Simulation summary

Within PBEsol, a neutral Kr interstitial in Au4In in C2/m (30-atom cell) is found to have a mean density of states in a window of roughly ±0.4 eV centred on EF of 0.262 states/eV per atom.
A neutral Ge vacancy (4-fold site) in SnGe3Si2N8 in C2/m (28-atom cell) was studied in B1WC (remark: doubtful: the moment doesn't fit the electron count, so bands are partly filled on this k-mesh), where its calculated widest band gap in the vicinity of the Fermi level equals 1.149 eV, its calculated E_LUMO − E_HOMO equals 0.000 eV, its net spin magnetisation per cell equals 1.333 Bohr magnetons and its maximum local spin moment equals 0.500 Bohr magnetons.